With DFT (r2SCAN), we obtain for MgSc2O4 [Fd-3m] a mean Bader charge (Mg) of 1.76 e, a mean Bader charge (Sc) of 2.07 e and a mean Bader charge (O) of -1.47 e. Calculations on Ca3Au2In [P4/mmm, tetragonal] with DFT (r2SCAN) yield a mean Bader charge (Ca) of 1.36 e, a mean Bader charge (Au) of -1.44 e and a mean Bader charge (In) of -1.21 e. With DFT (r2SCAN), we obtain for Sr4RhSn [C2/c, monoclinic] a mean Bader charge (Sr) of 1.14 e, a mean Bader charge (Rh) of -2.08 e and a mean Bader charge (Sn) of -2.48 e. With DFT (r2SCAN), we obtain for Sr2Ni4Ga3 [Cmce, orthorhombic] a mean Bader charge (Sr) of 1.25 e, a mean Bader charge (Ni) of -0.52 e and a mean Bader charge (Ga) of -0.14 e. With DFT (r2SCAN), we obtain for Hf4AuSi4 [C2/m, monoclinic] a mean Bader charge (Hf) of 1.44 e, a mean Bader charge (Au) of -1.48 e and a mean Bader charge (Si) of -1.07 e. With DFT (r2SCAN), we obtain for Mn5Ru6Ga [Cmmm] a mean Bader charge (Mn) of 0.72 e, a mean Bader charge (Ru) of -0.66 e and a mean Bader charge (Ga) of 0.36 e. With DFT (r2SCAN), we obtain for ScMgRhIr [F-43m, cubic] a mean Bader charge (Sc) of 1.60 e, a mean Bader charge (Mg) of 1.60 e, a mean Bader charge (Rh) of -1.27 e and a mean Bader charge (Ir) of -1.94 e. With r2SCAN+rVV10, we obtain for Y6As5 [C2/m, monoclinic] a mean Bader charge (Y) of 1.64 e and a mean Bader charge (As) of -1.93 e. Calculations on Pd6PtGa2 [Fmmm] with DFT (r2SCAN) yield a mean Bader charge (Pd) of -0.18 e, a mean Bader charge (Pt) of -0.45 e and a mean Bader charge (Ga) of 0.77 e. With DFT (r2SCAN), we obtain for Ti2V3B6 [Cmmm, orthorhombic] a mean Bader charge (Ti) of 1.38 e, a mean Bader charge (V) of 1.08 e and a mean Bader charge (B) of -1.00 e. With r2SCAN+rVV10, we obtain for RbTl2ZnBr5 [I4/mcm, tetragonal] a mean Bader charge (Rb) of 0.86 e, a mean Bader charge (Tl) of 0.69 e, a mean Bader charge (Zn) of 1.01 e and a mean Bader charge (Br) of -0.65 e. With DFT (r2SCAN), we obtain for LaRhCuGa2 [P4/nmm, tetragonal] a mean Bader charge (La) of 1.56 e, a mean Bader charge (Rh) of -0.84 e, a mean Bader charge (Cu) of -0.63 e and a mean Bader charge (Ga) of -0.05 e. With DFT (r2SCAN), we obtain for Ba3Pd3Zn8 [Immm] a mean Bader charge (Ba) of 1.20 e, a mean Bader charge (Pd) of -0.77 e and a mean Bader charge (Zn) of -0.16 e. With DFT (r2SCAN), we obtain for Ba2Pd12P7 [P-3, trigonal] a mean Bader charge (Ba) of 1.26 e, a mean Bader charge (Pd) of -0.07 e and a mean Bader charge (P) of -0.24 e. Calculations on KCdScBr6 [P-31c, trigonal] with r2SCAN+rVV10 yield a mean Bader charge (K) of 0.86 e, a mean Bader charge (Cd) of 1.11 e, a mean Bader charge (Sc) of 1.94 e and a mean Bader charge (Br) of -0.65 e. With r2SCAN+rVV10, we obtain for Ca2ZrSe4 [Pbam, orthorhombic] a mean Bader charge (Ca) of 1.50 e, a mean Bader charge (Zr) of 2.10 e and a mean Bader charge (Se) of -1.28 e. Calculations on Ca3PI3 [P21/m] with r2SCAN+rVV10 yield a mean Bader charge (Ca) of 1.48 e, a mean Bader charge (P) of -2.06 e and a mean Bader charge (I) of -0.79 e. Calculations on Ti4Nb2Ga3C3 [C2/c] with DFT (r2SCAN) yield a mean Bader charge (Ti) of 1.50 e, a mean Bader charge (Nb) of 1.32 e, a mean Bader charge (Ga) of -0.88 e and a mean Bader charge (C) of -2.00 e. With r2SCAN+rVV10, we obtain for C18H26MgN8O10S2 [P-1, triclinic] a mean Bader charge (Mg) of 1.78 e, a mean Bader charge (C) of 0.30 e, a mean Bader charge (O) of -1.30 e, a mean Bader charge (N) of -0.45 e, a mean Bader charge (H) of 0.34 e and a mean Bader charge (S) of 0.32 e. With DFT (r2SCAN), we obtain for HfNbGeC [P-3m1] a mean Bader charge (Hf) of 1.71 e, a mean Bader charge (Nb) of 1.38 e, a mean Bader charge (Ge) of -1.04 e and a mean Bader charge (C) of -2.05 e. Calculations on Rb4OCl [C2/c] with r2SCAN+rVV10 yield a mean Bader charge (Rb) of 0.63 e, a mean Bader charge (O) of -1.51 e and a mean Bader charge (Cl) of -0.92 e. Calculations on RbTlHgBr4 [P21/m, monoclinic] with r2SCAN+rVV10 yield a mean Bader charge (Rb) of 0.85 e, a mean Bader charge (Tl) of 0.72 e, a mean Bader charge (Hg) of 0.64 e and a mean Bader charge (Br) of -0.55 e. With r2SCAN+rVV10, we obtain for C6H5ClN6 [Pc] a mean Bader charge (C) of 0.94 e, a mean Bader charge (H) of 0.27 e, a mean Bader charge (N) of -1.13 e and a mean Bader charge (Cl) of -0.23 e. With DFT (r2SCAN), we obtain for Ac(SeO3)Cl [Pnma, orthorhombic] a mean Bader charge (Ac) of 2.39 e, a mean Bader charge (Se) of 2.10 e, a mean Bader charge (Cl) of -0.80 e and a mean Bader charge (O) of -1.23 e. With DFT (r2SCAN), we obtain for BaPt2AlSn [P21/m, monoclinic] a mean Bader charge (Ba) of 1.29 e, a mean Bader charge (Pt) of -1.73 e, a mean Bader charge (Al) of 1.66 e and a mean Bader charge (Sn) of 0.51 e. With DFT (r2SCAN), we obtain for CaAlNbO5 [C2/c, monoclinic] a mean Bader charge (Ca) of 1.65 e, a mean Bader charge (Al) of 2.56 e, a mean Bader charge (Nb) of 2.95 e and a mean Bader charge (O) of -1.43 e. With r2SCAN+rVV10, we obtain for Sr5Sb4 [Cmce] a mean Bader charge (Sr) of 1.38 e and a mean Bader charge (Sb) of -1.73 e. With DFT (r2SCAN), we obtain for YScZn [Pnma, orthorhombic] a mean Bader charge (Y) of 1.32 e, a mean Bader charge (Sc) of 1.10 e and a mean Bader charge (Zn) of -2.42 e. With DFT (r2SCAN), we obtain for Ca2ZnIn [P4/mmm, tetragonal] a mean Bader charge (Ca) of 1.31 e, a mean Bader charge (Zn) of -1.08 e and a mean Bader charge (In) of -1.53 e. With DFT (r2SCAN), we obtain for Sc5Si3 [I4/mcm, tetragonal] a mean Bader charge (Sc) of 1.33 e and a mean Bader charge (Si) of -2.22 e. With r2SCAN+rVV10, we obtain for POF [Pna21, orthorhombic] a mean Bader charge (P) of 2.38 e, a mean Bader charge (O) of -1.55 e and a mean Bader charge (F) of -0.83 e. Calculations on CHCl3 [Pnma] with r2SCAN+rVV10 yield a mean Bader charge (C) of 0.37 e, a mean Bader charge (H) of 0.17 e and a mean Bader charge (Cl) of -0.18 e.